Simulation summary

hydroxylated α-cristobalite SiO$_{2}$(101) (4.9 OH/nm², single silanols), etch step (*CH2)SiF(CH3)2 + HF(g) + H2O(g) → *CH3 + H2O(g) + SiF2(CH3)2(g) (HF breaking the last Si-C back bond, with H2O as the proton's relay), A$_{cell}$ = 1.63 nm² | HSE06-D3(BJ)//r²SCAN+rVV10 with a CCSD(T) cluster correction (remark: not checked against measurements) | co-adsorption energy of both molecules before reaction (negative if bound): -1.16 eV | reaction energy (from the separated reactants to the separated products): -1.05 eV | reaction energy (from the separated reactants to the adsorbed products, before desorption): -2.10 eV | desorption energy of both gaseous products: 1.06 eV